DFT results

crystal, case, functional, isotropic ¹⁴N hfcc [MHz], dipolar hyperfine coupling T of ¹⁴N (A∥ = A_iso + 2T) [MHz], ¹⁴N nuclear quadrupole coupling constant [MHz], EFG asymmetry parameter η, Voronoi atomic spin population ρ [electrons], PAW-sphere s spin population of the atom [electrons]
aluminium nitride (AlN), "Si_Al–Be_Al complex, charge +1, spin 1/2, about Cs symmetry, nucleus: N with 4 Al at 1.89 Å, 2.89 Å from the atom with the most spin", HSE, 3.60, 2.56, 0.20, 0.39, 0.044, 0.002